DFT results

When decomposition of surface-bound BH₂OC(CH₃)(CHC(CH₃)(O)) to adsorbed acetylacetonate and adsorbed BH₂ on ruthenium (101̄5) (acac: acetylacetonate) is calculated with rev-vdW-DF2 (remark: this method missed its lab check), the barrier height from the adsorbed reactant to the transition state is 0.72 eV and the transition-state level on the energy profile, with the gas-phase reactant as zero is -2.41 eV.